Computed values

Pt_Te in free-standing monolayer 2H-MoTe$_2$ by r2SCAN+rVV10 (remark: such values missed their lab check) => (1+/0) defect level above the top of the valence band -0.17 eV, (1+/0) defect level below the bottom of the conduction band 1.34 eV, (+1/0) transition level referenced to vacuum -5.24 eV, (0/1-) defect level above the top of the valence band 1.08 eV, (0/1-) defect level below the bottom of the conduction band 0.09 eV, (0/-1) transition level referenced to vacuum -4.00 eV
polar orthorhombic HfO$_2$ (space group Pca2₁), +2% biaxially strained (101) film, homogeneous polarization reversal, O ions traversing the metal planes, Pbcm path by DFT (LDA) (remark: the same calculation in r2SCAN+rVV10 missed its lab check; real films switch at far lower fields) => intrinsic coercive field for forward switching, from the steepest slope of the energy path 20.3 MV/cm, intrinsic E$_c$ from the steepest slope of the path (backward) 20.2 MV/cm